formula & system & functional & remark & mean adsorption energy per F atom (F taken from gaseous HF minus ½ H2, negative if exothermic) [eV] \\
\hline
layer of atomic F on the Si-terminated tetragonal MoSi2(112) surface & fluorine coverage 4.8 nm⁻² & rev-vdW-DF2 & this method missed its lab check on pure metals & -1.60 \\
a layer of atomic F on the Al-terminated θ-CuAl2(001) surface & 9.6 F atoms/nm² & BEEF-vdW on rescaled rev-vdW-DF2 geometries & the same calculation in rev-vdW-DF2 missed its lab check on pure metals; the layer reconstructs the surface, and other reconstructions may be lower & -1.88 \\
layer of atomic F on the Al/Ir-terminated IrAl(110) surface & fluorine coverage 9.8 nm⁻² & BEEF-vdW on rescaled rev-vdW-DF2 geometries & the same calculation in rev-vdW-DF2 missed its lab check on pure metals; the layer reconstructs the surface, and other reconstructions may be lower & -0.80 \\
layer of atomic F on the Si-terminated CoSi2(111) surface & fluorine coverage 4.0 nm⁻² & r²SCAN+rVV10 on rescaled rev-vdW-DF2 geometries & the same calculation in rev-vdW-DF2 missed its lab check on pure metals; the thin clean slab is slightly more stable with its upper planes slid & -1.32 \\
layer of atomic F on the W(110) surface & fluorine coverage 5.3 nm⁻² & r²SCAN+rVV10 on rescaled rev-vdW-DF2 geometries & the same calculation in rev-vdW-DF2 missed its lab check on pure metals & -1.39 \\
a layer of atomic F on the Si-terminated C54-TiSi2(111) surface & axes a < b < c, 4.4 F atoms/nm² & RPBE on rescaled rev-vdW-DF2 geometries & the same calculation in rev-vdW-DF2 missed its lab check on pure metals; the clean surface is partly reconstructed; metastable, as a structure with another adatom moved lies lower & -0.96 \\